Computed values

HSE06 predicts that neutral Sn_{S} (3-fold site) in a sheet of tin sesquisulfide (30-atom host supercell) (remark: doubtful) has an ionization potential (IP) of 5.52 eV.
HSE06 gives a Li₄SrBi₂(112̄0) slab (R3̄m, #166) (4.8 Å thick) an ionization potential (IP) of 3.68 eV.
HSE06 gives a calcium hexafluorotitanate(100) slab (C2/m, #12) (12.3 Å thick) an ionization potential (IP) of 10.84 eV.
LDA gives the (110) surface of Pb2Sn4S3Se3 (P2/m) (3.6 Å film) an ionization potential (IP) of 4.74 eV.
GAM predicts that a Sr₄PbS₅(100) slab (I4/mmm, #139) (8.4 Å thick) has an ionization potential (IP) of 4.32 eV.
GGA-PBEsol predicts that a RbLiPdF₆(112̄0) slab (P312, #149) (10.5 Å thick) has an ionization potential (IP) of 7.43 eV.
HSE06 gives a Cd₂ZnWO₆(010) slab (P2₁/c, #14) (11.0 Å thick) an ionization potential (IP) of 7.61 eV.
HSE06 gives a Ba₂HfS₂Se₂(100) slab (I4/mmm, #139) (12.3 Å thick) an ionization potential (IP) of 4.87 eV.
GGA-PBEsol predicts that an In₂GaAsSb₂(100) slab (I4̄m2, #119) (11.0 Å thick) has an ionization potential (IP) of 4.52 eV.
r²SCAN predicts that a two-dimensional structure of CaOBr (C2/m, #12) (layer number N = 1) has an ionization potential (IP) of 7.80 eV.
r²SCAN predicts that a KSr₂RuO₅(100) slab (Immm, #71) (7.7 Å thick) (remark: not the ground state) has an ionization potential (IP) of 3.12 eV.
HSE06 gives an InAlS₂(100) slab (C2, #5) (15.0 Å thick) an ionization potential (IP) of 4.92 eV.
HSE06 predicts that a Na₃LuCl₆(112̄0) slab (R3̄, #148) (14.0 Å thick) has an ionization potential (IP) of 8.03 eV.
HSE03 gives a BaCaSn(001) slab (Pnma, #62) (14.3 Å thick) an ionization potential (IP) of 2.49 eV.
TASK predicts that a RhAsS(010) slab (Pca2₁, #29) (5.8 Å thick) has an ionization potential (IP) of 4.90 eV.
HLE16 predicts that the (100) surface of Cs2TlSb (Imm2) (9.2 Å film) has an ionization potential (IP) of 2.10 eV.
GGA-PBEsol predicts that a MgCd₄O₅(001) slab (I4/m, #87) (6.9 Å thick) has an ionization potential (IP) of 4.94 eV.
HSE06 predicts that a wolframite-type magnesium molybdate(010) slab (5.7 Å thick) has an ionization potential (IP) of 8.15 eV.
HSE06 predicts that a LiScSi₂O₆(001) slab (C2/c, #15) (10.1 Å thick) has an ionization potential (IP) of 6.91 eV.
LDA predicts that a LiBaGaP₂(100) slab (C2/m, #12) (10.8 Å thick) has an ionization potential (IP) of 3.50 eV.
WC predicts that a sheet of HfMo2O8 has an ionization potential (IP) of 8.80 eV.
r²SCAN gives a LuCoH₃(100) slab (Cmcm, #63) (3.5 Å thick) an ionization potential (IP) of 2.81 eV.
LDA gives a two-dimensional structure of PdSnSe₄ (P2/m, #10) (layer number N = 1) an ionization potential (IP) of 5.79 eV.
r²SCAN gives a MgCdTe₂(100) slab (Pmn2₁, #31) (11.4 Å thick) an ionization potential (IP) of 5.88 eV.
r²SCAN+rVV10 gives a NiGeO₃(112̄0) slab (R3̄, #148) (9.9 Å thick) an ionization potential (IP) of 6.86 eV.
rVV10 predicts that a two-dimensional structure of Hf₃Ti₂S₁₀ (C2/m, #12) (layer number N = 1) has an ionization potential (IP) of 6.31 eV.
BEEF-vdW gives a Rb₂PoCl₆(101) slab (I4/m, #87) (6.0 Å thick) an ionization potential (IP) of 7.14 eV.
r²SCAN gives a HfTi₂SiO₈(100) slab (Cmm2, #35) (9.6 Å thick) an ionization potential (IP) of 7.60 eV.
GGA-PBEsol gives Te_{Se} in a sheet of Mg₂SeI₂ (on 1 of 7 sublattice sites) an ionization potential (IP) of 6.10 eV.
WC gives a SbVO₄(001) slab (P2₁/c, #14) (5.2 Å thick) (remark: not the ground state) an ionization potential (IP) of 6.28 eV.
HSE06 gives an YAuO(100) slab (P4/nmm, #129) (7.6 Å thick) an ionization potential (IP) of 3.99 eV.
mBEEF gives a sodium zinc arsenate(100) slab (I4̄, #82) (12.8 Å thick) an ionization potential (IP) of 7.41 eV.